Crystal; Symmetry; Functional; Theoretical min. direct gap [eV]; Theoretical fundamental gap including spin–orbit effects [eV]
BaAu2SiSe4; I222, #23; DFT-HSE06; 1.78; 1.51